Calculated properties

1. C22H40N14S4 (P-1): r2SCAN+rVV10 distance to the next valence band 0.00 eV